Calculated properties

## InAl2P3 (P3m1, #156), neutral phosphorus vacancy defect (site 4 of 6), 48-atom supercell, referenced to the pure elements
MACE-MPA-0 (machine-learned potential) results
defect formation energy: 1.56 eV

## W3CoB3 (Cmcm), neutral B interstitial, 42-atom cell, from the pure elements
PET-OMat-S (machine-learned potential) results
defect formation energy: 3.53 eV

## Y6ScAlN8 (P2/m, #10), neutral nitrogen vacancy defect (site 4 of 4), 32-atom supercell, referenced to the pure elements
PET-OMAD-S+D3(BJ) (machine-learned potential) results
defect formation energy: 4.26 eV

## Hg3Zn5S7Se (P3m1, #156), neutral zinc vacancy defect (site 5 of 5), 48-atom supercell, referenced to the pure elements
PET-OMat-S (machine-learned potential) results
defect formation energy: 3.41 eV

## WTiMo2S8 (Pmm2), neutral Mo vacancy (site 1 of 2), 24-atom cell, from the pure elements
r2SCAN+D3(BJ)-ATM+SOC results
remark: doubtful: it includes the strain energy of another functional's geometry
defect formation energy: 6.86 eV

## PdCu2In (P4/mmm, #123), neutral palladium on the indium site, 32-atom supercell, referenced to the pure elements
r2SCAN+D3(BJ)-ATM results
remark: doubtful
defect formation energy: 0.03 eV

## V3W (Fm-3m, #225), neutral vanadium vacancy defect (next to 4 V and 4 W), 32-site supercell, μ_W at the W-rich limit
PET-OMAD-S (machine-learned potential) results
defect formation energy: 2.92 eV

## YAu6Al (C2/m, #12), neutral gold on the yttrium site, 32-atom supercell, referenced to the pure elements
GAM results
remark: doubtful: it includes the strain energy of another functional's geometry
defect formation energy: 1.78 eV

## Nb2Rh3Ni3 (Pmmm), neutral O interstitial, 32-atom cell, from the pure elements
HSE06 results
remark: doubtful: it includes the strain energy of another functional's geometry
defect formation energy: 3.15 eV

## BaMn2Sn2 (I4/mmm, #139), neutral barium vacancy defect, 25-atom supercell, referenced to the pure elements
PBEsol results
defect formation energy: 3.75 eV

## Fe2RhPd (P4/mmm, #123), neutral palladium on the iron site, 32-atom supercell, referenced to the pure elements
PBEsol results
defect formation energy: 0.07 eV

## gamma-cesium lead trichloride, neutral chlorine vacancy defect (site 1 of 2), 40-atom supercell, referenced to the pure elements
AM05 results
remark: doubtful: it includes the strain energy of another functional's geometry
defect formation energy: 3.11 eV